DFT results

DD-PBE0 on HSE06 geometries predicts that a Ti_In-Zn_In pair in bixbyite indium sesquioxide in Ia-3, cubic (charge +1, spin 1/2, on the In site with 6 O at a mean 2.19 Å and the In site with 6 O at a mean 2.19 Å, about C1 symmetry, nucleus: In with 6 O at 2.12 to 2.29 Å, 4.79 Å from the atom with the most spin) (remark: a lower, rearranged state exists) has a quadrupole coupling eQVzz/h of ¹¹⁵In of -117 MHz and a net spin on the atom (in its Voronoi cell) of 0.000 electrons.